DFT results

Ho₂MgTiO₆ (holmium magnesium titanium oxide) (space group P2₁/c, No. 14), (111)-oriented surface
functional: r²SCAN
remark: 4f levels left out
ionization potential: 6.65 eV